Within DFT-PBEsol, cubic Co(001) surface (space group Fd-3m) (slab thickness = 4.3 Å) (remark: doubtful: it includes the strain energy of another functional's geometry) is found to have a surface formation energy of 3.66 J/m^2. In the lab, Co (Fm-3m) shows a mean surface energy of 2.282 J/m² (high temperature, near melting point).
Within r2SCAN+D3(BJ), the point defect Se_S⁰ (site 2 of 2) in monoclinic NbSSe (space group Pm) (supercell size: 36 atoms, reference: pure elements) is found to have an E_f of 0.46 eV.